r²SCAN predicts that V2MoO8 (space group #35) has an average electron effective mass of 1.01 m0.

LAK gives Pt5Au (space group #65) a ΔE_f of 0.04 eV/atom.

PET-MAD-S 1.6 (machine-learned potential) predicts that Cs3PSeS2 (space group #8) (Cm order with 33% unlike pairs) has a bulk elastic modulus of 15 GPa.

PET-OMat-S (machine-learned potential) predicts that RuIr2Si2 (space group #164) has a min. optical phonon freq. at Γ (imag. as negative) of 112.6 cm⁻¹.

HISS+SOC gives ScHfGa4 (space group #216) (on the lattice of ScHfAl4) a density of states N(E) averaged over approximately E_F ± 0.2 eV of 0.277 states/eV per atom.

PBEsol gives Ca6W2N6O (space group #148) (at 3 GPa) a volume per atom of 15.4 A^3/atom.

rev-vdW-DF2 predicts that FeV2S6 (space group #12) (+2% uniaxial strain along [010], other dimensions held) has a density of states N(E) averaged over approximately E_F ± 0.2 eV of 0.399 states/eV per atom, a total energy per atom referenced to zero strain of 3.218 meV per atom and a uniaxial stress (tension positive) of 2.980 GPa.

LDA predicts that UNiGa5 (space group #123) (remark: not the ground state; doubtful) has a largest on-site spin moment of 0.446 Bohr magnetons.

HSE06 predicts that NiPbH6 (space group R-3m) (-1.2% biaxial strain in the (10-10) plane) has a volume per atom of 9.0 A^3/atom.

PBEsol gives anticotunnite Li2O (+3% biaxial strain in the (100) plane, other dimensions held) a calculated E_g (direct) of 5.013 eV.

TM gives La2SbSe (space group #227) a density of states N(E) averaged over approximately E_F ± 0.4 eV of 0.436 states/eV per atom.

r²SCAN predicts that HgZnSeTe (space group #115) has a ΔE_f of -0.43 eV/atom.

PBEsol predicts that RbNa2Li3P2 (space group R-3m) has a mass density of 1.942 g cm⁻³, an average nearest-neighbour interatomic distance of 2.664 Å, an a-axis lattice constant of 5.500 Å, a unit-cell edge length c of 20.97 Å and a mean bond length between the Li site and its 2 nearest neighbours of 2.386 Å.

r²SCAN predicts that RbAlPH (space group #186) has an isotropic shear modulus μ (Hill approximation) of 27.50 GPa, a VRH Young's modulus of 67.80 GPa, a second-order elastic constant C11 of 92.35 GPa, a second-order elastic constant C12 of 34.38 GPa and a second-order elastic constant C13 of 19.71 GPa.

PET-OMat-S (machine-learned potential) predicts that MoCo3Si5 (space group I-4m2) (remark: without LO-TO splitting) has an ω_max(Γ) of 375 cm⁻¹.

HSE06 predicts that CrSiO3 (space group #51) (spins parallel) has a net magnetization of 0.80 Bohr magnetons per atom.

SCAN+rVV10 predicts that Ca2Ir2Al (space group #71) (-0.75% uniaxial strain along [001]) has a density of states N(E) averaged over approximately E_F ± 0.2 eV of 0.429 states/eV per atom.

WC predicts that Mn2NiGa3 (space group P4/mmm) has a density of states N(E) averaged over approximately E_F ± 0.2 eV of 0.473 states/eV per atom, a spin polarization near E_F of -20.88 % and a largest on-site spin moment of 2.326 Bohr magnetons.

LDA predicts that cubic perovskite BaSiO3 (space group Pm-3m) has a hole effective mass (harmonic mean over directions) of 0.844 m0.

PBEsol predicts that Li5BiO5 (space group C2/m) has an average electron effective mass of 0.53 m0.

PET-OMAD-S+D3(BJ) (machine-learned potential) predicts that InSb5Te9 (space group P3m1) has a volume per atom of 29.4 A^3/atom.

HSE12s predicts that HfNbZn6 (space group #123) has a volume per atom of 15.9 A^3/atom.

HSE06 gives Pb4Hg2SeTe5 (space group #8) a calculated E_g (direct) of 1.458 eV.

HSE06 predicts that KAg3ZrSe2S2 (space group #35) (+2% biaxial strain in the (001) plane) has a largest Se–ligand distance in the first coordination shell of 2.776 Å and a strain perpendicular to the (001) plane of -1.413 %.